First-principles data

crystal  symmetry  method  result
β-K2SO4-type Cs2SeO4  -  r2SCAN  Cs rms displacement from equilibrium along a, ⟨u_a²⟩^(1/2), at 298 K 0.147 Å; u_rms(Cs) along b at 298 K 0.152 Å; r.m.s. amplitude of thermal vibration of Cs along the c-axis at T = 298 K 0.149 Å; Se rms displacement from equilibrium along a, ⟨u_a²⟩^(1/2), at 298 K 0.120 Å; u_rms(Se) along b at 298 K 0.125 Å; r.m.s. amplitude of thermal vibration of Se along the c-axis at T = 298 K 0.120 Å
KO3  #140  r2SCAN  r.m.s. amplitude of thermal vibration of K along the c-axis at T = 298 K 0.141 Å; r.m.s. amplitude of thermal vibration of K transverse to the c-axis at T = 298 K 0.167 Å; r.m.s. amplitude of thermal vibration of O along the c-axis at T = 298 K 0.229 Å; r.m.s. amplitude of thermal vibration of O transverse to the c-axis at T = 298 K 0.163 Å
defect chalcopyrite Ga2ZnS4  #82  r2SCAN  r.m.s. amplitude of thermal vibration of Zn along the c-axis at T = 298 K 0.108 Å; r.m.s. amplitude of thermal vibration of Zn transverse to the c-axis at T = 298 K 0.101 Å; r.m.s. amplitude of thermal vibration of Ga along the c-axis at T = 298 K 0.089 Å; r.m.s. amplitude of thermal vibration of Ga transverse to the c-axis at T = 298 K 0.093 Å; r.m.s. amplitude of thermal vibration of S along the c-axis at T = 298 K 0.093 Å; r.m.s. amplitude of thermal vibration of S transverse to the c-axis at T = 298 K 0.093 Å
Cd(H2PO4)2·2H2O  #14  r2SCAN+rVV10  Cd rms displacement from equilibrium along a, ⟨u_a²⟩^(1/2), at 298 K 0.114 Å; u_rms(Cd) along b at 298 K 0.096 Å; r.m.s. amplitude of thermal vibration of Cd along the c-axis at T = 298 K 0.106 Å; H rms displacement from equilibrium along a, ⟨u_a²⟩^(1/2), at 298 K 0.170 Å; u_rms(H) along b at 298 K 0.167 Å; r.m.s. amplitude of thermal vibration of H along the c-axis at T = 298 K 0.161 Å
Li2S  #62  r2SCAN  Li rms displacement from equilibrium along a, ⟨u_a²⟩^(1/2), at 298 K 0.142 Å; u_rms(Li) along b at 298 K 0.151 Å; r.m.s. amplitude of thermal vibration of Li along the c-axis at T = 298 K 0.139 Å; S rms displacement from equilibrium along a, ⟨u_a²⟩^(1/2), at 298 K 0.098 Å; u_rms(S) along b at 298 K 0.105 Å; r.m.s. amplitude of thermal vibration of S along the c-axis at T = 298 K 0.101 Å
Ba2LaPaO6  P21/c  r2SCAN  Ba rms displacement from equilibrium along a, ⟨u_a²⟩^(1/2), at 298 K 0.093 Å; u_rms(Ba) along b at 298 K 0.099 Å; r.m.s. amplitude of thermal vibration of Ba along the c-axis at T = 298 K 0.095 Å; La rms displacement from equilibrium along a, ⟨u_a²⟩^(1/2), at 298 K 0.073 Å; u_rms(La) along b at 298 K 0.072 Å; r.m.s. amplitude of thermal vibration of La along the c-axis at T = 298 K 0.075 Å
BaGe2As2  #105  r2SCAN+rVV10  r.m.s. amplitude of thermal vibration of Ba along the c-axis at T = 298 K 0.112 Å; r.m.s. amplitude of thermal vibration of Ba transverse to the c-axis at T = 298 K 0.121 Å; r.m.s. amplitude of thermal vibration of Ge along the c-axis at T = 298 K 0.092 Å; r.m.s. amplitude of thermal vibration of Ge transverse to the c-axis at T = 298 K 0.092 Å; r.m.s. amplitude of thermal vibration of As along the c-axis at T = 298 K 0.106 Å; r.m.s. amplitude of thermal vibration of As transverse to the c-axis at T = 298 K 0.094 Å
La6SbO12  #148  r2SCAN  r.m.s. amplitude of thermal vibration of La along the c-axis at T = 298 K 0.074 Å; r.m.s. amplitude of thermal vibration of La transverse to the c-axis at T = 298 K 0.079 Å; r.m.s. amplitude of thermal vibration of Sb along the c-axis at T = 298 K 0.061 Å; r.m.s. amplitude of thermal vibration of Sb transverse to the c-axis at T = 298 K 0.063 Å; r.m.s. amplitude of thermal vibration of O along the c-axis at T = 298 K 0.091 Å; r.m.s. amplitude of thermal vibration of O transverse to the c-axis at T = 298 K 0.092 Å
Nb3Bi2S6  #193  r2SCAN  r.m.s. amplitude of thermal vibration of Bi along the c-axis at T = 298 K 0.099 Å; r.m.s. amplitude of thermal vibration of Bi transverse to the c-axis at T = 298 K 0.120 Å; r.m.s. amplitude of thermal vibration of Nb along the c-axis at T = 298 K 0.071 Å; r.m.s. amplitude of thermal vibration of Nb transverse to the c-axis at T = 298 K 0.069 Å; r.m.s. amplitude of thermal vibration of S along the c-axis at T = 298 K 0.077 Å; r.m.s. amplitude of thermal vibration of S transverse to the c-axis at T = 298 K 0.079 Å
Mo2K3O7Br  #194  r2SCAN  r.m.s. amplitude of thermal vibration of Br along the c-axis at T = 298 K 0.141 Å; r.m.s. amplitude of thermal vibration of Br transverse to the c-axis at T = 298 K 0.201 Å
Ba2GeS4  Pnma  r2SCAN+rVV10  S rms displacement from equilibrium along a, ⟨u_a²⟩^(1/2), at 298 K 0.125 Å; u_rms(S) along b at 298 K 0.144 Å; r.m.s. amplitude of thermal vibration of S along the c-axis at T = 298 K 0.154 Å
AlLi3SiO5  #33  r2SCAN  Li rms displacement from equilibrium along a, ⟨u_a²⟩^(1/2), at 298 K 0.101 Å; u_rms(Li) along b at 298 K 0.100 Å; r.m.s. amplitude of thermal vibration of Li along the c-axis at T = 298 K 0.107 Å; Al rms displacement from equilibrium along a, ⟨u_a²⟩^(1/2), at 298 K 0.064 Å; u_rms(Al) along b at 298 K 0.068 Å; r.m.s. amplitude of thermal vibration of Al along the c-axis at T = 298 K 0.067 Å